α-cristobalite SiO2(101) with 4.9 single silanols per nm², band of the rock of CH3 bonded to Si (the highest in wavenumber of 3 such; 3 modes per cell) at the reacting site before the step O-SiMe3* + InMe3 → O-InMe2* + SiMe4 (earlier: SiMe3(NMe2) binds at O-H and loses NMe2 as HNMe2), 1.6 nm² cell by r²SCAN+rVV10 (remark: such values missed their lab check in r2SCAN+rVV10) → intensity-weighted average harmonic wavenumber 857 cm-1, harmonic wavenumber ν̃ of the deuterated analogue (D instead of H) 751 cm-1